Computed values

Calculations on the sublimation 1/2 Mg2(dmamp)2(acac)2(s) → MgC11H21NO3(g) (molecular crystal, space group P-1, 1 formula unit per primitive cell) with PBE0-D4//rev-vdW-DF2 (remark: the same calculation in rev-vdW-DF2 missed its lab check on differences between like compounds) yield a static-lattice sublimation energy of 182.1 kJ mol⁻¹ and a ΔH_subl at T = 298 K of 176.4 kJ mol⁻¹.

Calculations on an O atom (bonded to 3 In and 1 Zn; 2.50 Å from the defect) at interstitial H (charge +1; as a hydroxyl; nearest metals Zn at 2.5 Å, In at 2.5 Å, Zn at 2.7 Å, In at 2.8 Å and Ga at 3.5 Å) in amorphous In-Ga-Zn oxide (In:Ga:Zn = 3:1:2) with LAK on r2SCAN geometries (remark: such values missed their lab check; a learned potential made the glass; includes a lasting rearrangement of the glass) yield a NQCC C_Q for ¹⁷O of 1.81 MHz.